Calculated properties

Calculations on Hf_i in amorphous TaN (relaxed from the largest voids, mean over sites) with DFT-r2SCAN (remark: this method missed its lab check; a learned potential made the glass; an estimate, as the glass settled further at some sites; single hops understate the barrier to diffusion) yield an E_sol(TS) of the lowest-barrier hop, ref. bulk Hf of 1.54 eV. With RPBE on r²SCAN geometries, we obtain for Nb_i in amorphous W50Si20N30 (relaxed from the largest voids, mean over sites) (remark: the same calculation in r2SCAN missed its lab check; a learned potential made the glass; an estimate, as the glass settled further at some sites; single hops understate the barrier to diffusion) an E_sol(TS) of the lowest-barrier hop, ref. bulk Nb of 1.36 eV. With RPBE on r²SCAN geometries, we obtain for Si_i in amorphous Ta2N (relaxed from the largest voids, mean over sites) (remark: the same calculation in r2SCAN missed its lab check; a learned potential made the glass; the glass settled further at some sites; an estimate, as the glass settled further at some sites; single hops understate the barrier to diffusion) an E_sol(TS) of the lowest-barrier hop, ref. bulk Si of 1.70 eV. Calculations on an extra Mo atom in amorphous Ta50C25N25 (relaxed from the largest voids, mean over sites) with DFT-r2SCAN (remark: this method missed its lab check; a learned potential made the glass; an estimate, as the glass settled further at some sites; the glass settled further at some sites; single hops understate the barrier to diffusion) yield an E_sol(TS) of the lowest-barrier hop, ref. bulk Mo of 2.78 eV.